First-principles data

When an N atom (bonded to 3 C) of gaseous triethylamine (NEt3) (isolated molecule) is calculated with RPBE ΔSCF on r2SCAN+rVV10 geometries, the core-level N 1s binding energy (from the vacuum level, calibrated to one measured line) is 404.15 eV and the core-level N 1s binding-energy shift (relative to N bonded to 3 H in gaseous NH3) is -1.37 eV.
When an N atom (in C9H24HfN3; bonded to 2 C and Hf, and to Hf of the surface; one of 2 alike) of the adsorbed product of the step O-H* + Hf(NEtMe)4 → O-Hf(NEtMe)3* + HNEtMe on hydroxylated monoclinic HfO2(-111) surface (2.3 terminal OH/nm², 2.3 bridging OH/nm²) (surface concentration Γ = 0.76 nm⁻²) is calculated with PBEsol ΔSCF on r2SCAN+rVV10 geometries (remark: its lab check passed, but had no case like this; the product may have lower forms), the core-level N 1s binding energy (from the vacuum level of the adsorbate-free surface, calibrated to one measured line) is 403.12 eV.